formula & symmetry & case & functional & remark & result \\
\hline
hexagonal La$_{2}$O$_{3}$ & P$\bar{3}$m1 & O 1s core electrons & HSE06 & - & binding energy E$_{B}$ (E$_{VBM}$ = 0) 525.81 eV \\
NdSb & Fm$\bar{3}$m & conduction electrons & r²SCAN + spin-orbit coupling & The undoped crystal's own electrons and holes change the coefficient by 10 μV/K or more up to 10²⁰ per cm³ at 300 K, up to 10²¹ at 600 K and up to 10²¹ at 900 K, and the second set's often at heavier doping and lower temperature too. Those values hang on the overlap, and on giving electrons and holes the same relaxation time. r2SCAN can close a real gap. In the DFT code and without spin-orbit coupling, HSE06 gives these bands no gap & Seebeck coefficient S at T = 300 K and doping concentration 1e+18 cm⁻³ -8 μV K⁻¹; Seebeck coefficient S at T = 300 K and doping concentration 1e+19 cm⁻³ -8 μV K⁻¹; Seebeck coefficient S at T = 300 K and doping concentration 1e+20 cm⁻³ -9 μV K⁻¹; Seebeck coefficient S at T = 300 K and doping concentration 1e+21 cm⁻³ -11 μV K⁻¹ \\
Mg3(BO3)(OH)3 & P63/m & holes & r²SCAN + spin-orbit coupling & The holes are so heavy that they may hop rather than move in bands, which the calculation assumes & maximum power factor divided by relaxation time at 300 K 6.5 ×10¹⁰ W/(m K² s); maximum power factor divided by relaxation time at 600 K 7.5 ×10¹⁰ W/(m K² s); maximum power factor divided by relaxation time at 900 K 7.4 ×10¹⁰ W/(m K² s) \\
La$_{2}$Rh$_{3}$Y$_{2}$ & I2$_{1}$3 & - & r2SCAN & - & bulk resistivity at room temperature 130.0 μΩ-cm \\